We ran PBEsol on Ge₉Sn₂C (No. 8) (remark: doubtful: the cell and its end members may not have kept one structure) and found that its mixing enthalpy with respect to P3m1 Ge₃Sn and P3m1 Ge₃C is -16.56 meV per atom.
We ran PBEsol on Ge₁₈SnC₅ (No. 157) (remark: doubtful: the cell and its end members may not have kept one structure) and found that its mixing enthalpy with respect to P3m1 Ge₃Sn and P3m1 Ge₃C is 24.3 meV per atom.